[r2SCAN+rVV10] m-phase ZrO2 with P21/c symmetry, on a (001) polar-phase template at +2% epitaxial strain, each phase in its own minimum-energy orientation: monoclinic angle β = 99.6 deg, volume per cation site = 35.27 Å³, σin-plane, mean (+ tensile, − compressive) = -0.1 GPa